gas-phase metathesis of Ir(CH$_2$CHCH$_2$)(CO)$_3$ with SiH$_3$N(CH$_3$)$_2$ to form Ir(N(CH$_3$)$_2$)(CO)$_3$ and SiH$_3$CH$_2$CHCH$_2$
functional: ωB97X-D3(BJ)
d(Ir–N) of the new bond in the first product: 1.98 angstrom
Mayer bond order (MBO) of the newly formed Ir–N bond in the first product: 0.78
Hirshfeld stockholder charge on the first product's iridium atom: 0.05 e
length of the new silicon–carbon bond in the second reaction product: 1.88 angstrom
Si–C Mayer bond order in the second product (new bond): 1.03
Hirshfeld (stockholder) charge on the second product's Si atom: 0.31 e